Calculated properties

cobalt at the [11̄0] tilt Σ11 (113) symmetric coincidence-site-lattice grain boundary in FCC Ir, one solute atom per 0.86 nm² | RPBE (remark: only its sign in r2SCAN was checked against measurements) | change in ideal work of separation per segregant atom, Rice-Wang thermodynamic model, segregant remaining at its as-fractured site (negative if embrittling): -0.07 eV
Ti-site Al in amorphous Ti₃₈B₂₅N₃₇, mean over sites | PBEsol on r2SCAN geometries (remark: not checked against measurements; a learned potential made the glass) | substitution energy with bulk Al and bulk Ti as reference states: 1.71 eV
BuSH adsorbed on bare RuO2(110), coverage 0.85 per nm², intact | r2SCAN+rVV10 (remark: the slab's magnetism is unchecked; the slab's magnetism is probably much exaggerated; at best metastable, as a reacted form is lower in r2SCAN+rVV10) | deformation energy of the substrate: 0.17 eV | energy cost of distorting the adsorbate from its free geometry to its adsorbed geometry: 0.18 eV | interaction energy of the deformed adsorbate and surface: -2.62 eV | change in nonlocal dispersion energy on adsorption: -0.64 eV
vacuum-separated Hf₀.₅Zr₀.₅O₂ (100) slab containing 8 cation planes and constructed from the tetragonal structure (space group P42/nmc), indexed on a 3.6 × 3.6 × 5.2 Å cell, Hf and Zr in alternate planes, with 3 × (O replaced by 2 F) on each face per 37 Å² cell | r2SCAN on r2SCAN+rVV10 geometries (remark: not checked against measurements; it may have no barrier to the lower form; rough, as the bare film leaves this phase; only metastable) | oxygen-to-fluorine substitution energy of the bare film per O replaced by 2 F (reactant HF, byproduct H₂O, negative if favorable): -1.747 eV
zirconium nitride (No. 225), Ge substituting for Zr at the cation-centred (111) coherent twin boundary | r2SCAN | Bader charge on Ge at the site closest to the fault plane: 0.44 e | nearest-neighbor distance of Ge on the site nearest the fault plane: 2.11 Å | Bader charge on Ge in the bulk-like region far from the fault: 1.11 e | nearest-neighbor distance of Ge far from the fault: 2.296 Å | ΔV_rel at a site remote from the fault plane: 1.2 Å³
a-SiO₂ with a surface OH coverage of 4.1 per nm², (2,4-dimethylpentadienyl)(ethylcyclopentadienyl)ruthenium adsorbed on a full inhibitor layer of trimethoxy(propyl)silane (bound by Si(nPr)(OMe)3 + H* → SiC5H13O2* + CH4O; 2.8 per nm²), 1.45 nm² cell | r2SCAN+rVV10 (remark: not checked against measurements; one patch of a glass that a learned potential made; the slab has a lower form) | ΔE_ads for the molecularly adsorbed state (negative = stable): -0.64 eV
am-InGaZnO₄, 12 O atoms (those within 4 Å of the defect) at an O vacancy (charge 0; the missing O was bonded to 2 Ga and 1 Zn; nearest metals In at 2.1 Å, Zn at 2.1 Å, Ga at 2.2 Å, Ga at 2.9 Å and In at 3.2 Å) | r2SCAN (remark: not checked against measurements; a learned potential made the glass) | average initial-state O 1s BE shift vs. the same atoms in the defect-free cell: 0.15 eV
interstitial O₂ in amorphous Ga-Zn-O (Ga:Zn = 1:5), at a site beside a void where it rests at charge 0 as a triplet O2 molecule, with O bonded to no metal, and O bonded to Zn at 2.38 Å | HSE06 (remark: a learned potential made the glass; not checked against measurements, and a related check on crystals missed; one site in one model; includes a lasting rearrangement of the glass) | (-2/0) level's depth below the conduction band minimum: 0.97 eV | (-2/-1) level's depth below the conduction band minimum: 0.70 eV